DFT (PBEsol) predicts that a (101) slab of L10 PtV (6.6 Å thick layer) has an average DOS within approximately ±0.2 eV of the Fermi level of 1.062 states/eV per atom.
HSE12 predicts that a (100) slab of ZnHg<sub>4</sub>S<sub>5</sub> (#119) (4.1 Å thick layer) has a theoretical smallest valence-to-conduction band gap at the same k-point of 2.529 eV.
SevenNet-0 (machine-learned potential) gives Al<sub>2</sub>GaInCu<sub>4</sub>S<sub>8</sub> (#38) a polycrystalline transverse sound velocity of 2.605 km s⁻¹ and a Debye temperature (elastic) of 323.3 K.
HSE06 hybrid DFT gives phosphorus at the sulfur position (site 3 of 3) in wurtzite-stannite SnZnCu<sub>2</sub>S<sub>4</sub> (site fraction 1/16) a theoretical largest energy gap near the Fermi level of 1.153 eV and a theoretical energy separation between the highest filled and lowest empty states of 0.000 eV.
r2SCAN meta-GGA gives RhCoV<sub>6</sub> (#200) a volume of 12.9 Å³/atom.
TASK gives a (001) slab of Sc<sub>2</sub>Te<sub>3</sub> (#70) (18.2 Å thick layer) an electron affinity χ of 4.03 eV.
r2SCAN+rVV10 predicts that MnTi<sub>3</sub>Zr<sub>2</sub>Sc<sub>2</sub>P<sub>4</sub> (#35) has an average DOS within approximately ±0.4 eV of the Fermi level of 0.577 states/eV per atom, a DOS spin polarization near E<sub>F</sub> of 0.72 % and a largest local magnetic moment (spin contribution) of 3.167 μ_B.
DFT (PBEsol) predicts that vanadium at the iron position in L12 Pd<sub>3</sub>Fe (#221) (site fraction 1/8) has an average DOS within approximately ±0.4 eV of the Fermi level of 1.044 states/eV per atom, a DOS spin polarization near E<sub>F</sub> of -34.57 % and a largest local magnetic moment (spin contribution) of 3.379 μ_B.